We ran r2SCAN+rVV10 on H_Sb in ordered AlSb0.75As0.25 [No. 215] (alloy with ordered site occupancies) and found that its nearest-neighbor H-Al distance (charge state 0) is 1.84 Å, its off-center distance of the H dopant, charge state 0 is 1.42 Å, its nearest-neighbor H-Al distance (charge state -1) is 1.79 Å, its off-center distance of the H dopant, charge state -1 is 1.29 Å, its nearest-neighbor H-Al distance (charge state -2) is 1.74 Å and its off-center distance of the H dopant, charge state -2 is 1.67 Å.